First-principles data

gas-phase dissociation Mo(CO)(CNMe) → Mo(CO) + CNMe, CNMe: methyl isocyanide by CCSD(T)//ωB97X-D3(BJ) (remark: not checked against measurements; some of this molecule's thresholds have a large triples correction; a ground state's spin is unsure) → D_0 1.79 eV
removal of one hydrogen atom from an isolated HfH3Cl molecule to leave HfH2Cl by B2GP-PLYP-D3(BJ)//ωB97X-D3(BJ) (remark: not checked against measurements) → D_0 3.27 eV